Calculated properties

[PBEsol+DMFT] laitakarite (Bi4Se3), substitutional Rh impurity at the Bi site (RhBi) (6-fold site), 1/16 substitution: largest lasting moment of a d shell in the paramagnet = 0.177 μB, largest instantaneous moment of a d shell = 1.170 μB